Calculated properties

Q: What does HSE06, with r2SCAN's spin-orbit correction give for InSbSe (space group P2/m) (wavelength: 980, thickness: 1000, diameter: 20, bias: 1, gap: HSE06, bands: hse06)?
A: The calculated bandgap of the photodiode absorber is 0.43 eV.

Q: What does DFT (r2SCAN) give for Tl$_2$Pt (space group I4/mcm)?
A: The bulk modulus K is 75 GPa.

Q: What does r2SCAN+rVV10 give for ordered WSe$_{1.5}$S$_{0.5}$ (space group P3m1)?
A: The mean atomic volume is 20.0 A^3/atom.

Task: estimate the DFT (r2SCAN) result for In$_2$Cd$_2$Pd$_5$ (space group I4/mmm).
Answer: magnetization M 0.00 Bohr magnetons per atom

Q: What does hybrid DFT (HSE06) give for ordered RbSn$_{0.5}$Si$_{0.5}$Te$_2$ (space group P2$_1$/c)?
A: The calculated minimum direct band gap is 1.84 eV.

Q: What does r2SCAN, from the optical spectrum give for Ti$_{15}$ScMg$_3$N$_{20}$ (space group R3m)?
A: The free-carrier plasma energy is 4.53 eV.

Task: estimate the r2SCAN+rVV10 result for Pt$_2$Ba$_6$Si (space group P$\bar{3}$m1) (remark: the magnetic order is undecided).
Answer: magnetization M 0.00 Bohr magnetons per atom

Q: What does r2SCAN+rVV10 give for Pd$_7$Mg$_5$Li$_{17}$Ge$_7$Te$_4$ (space group R3m)?
A: The absolute reflectance anisotropy between polarizations at 633 nm is 14 points and the CIELAB a* − b* is 60.

Q: What does hybrid DFT (HSE06) give for Sn$_{11}$As$_4$ (space group F$\bar{4}$3m)?
A: The calculated bandgap is 0.23 eV.

Task: estimate the DFT (r2SCAN) result for CdLi$_3$GeP$_3$ (space group Cc).
Answer: modulus of elasticity in shear 35 GPa and Young's modulus E 85 GPa

Task: estimate the DFT (r2SCAN) result for BiSr$_3$F$_4$ (space group P4/mmm).
Answer: absolute reflectance anisotropy between polarizations at 633 nm 74 points, mean imaginary relative permittivity ε″ due to interband transitions in the 800–2500 nm range 0.1, ⟨σ$_{abs}$⟩/V over the 700–1350 nm band for a small sphere in H₂O 39.0 μm² per μm³ and ⟨σ$_{abs}$⟩/V over the 400–700 nm band for a small sphere in H₂O 9.3 μm² per μm³

Task: estimate the G₀W₀@r2SCAN, with spin-orbit coupling where it matters, at 300 K result for 8H-SiC.
Answer: G0W0 hole density-of-states effective mass 1.79 mₑ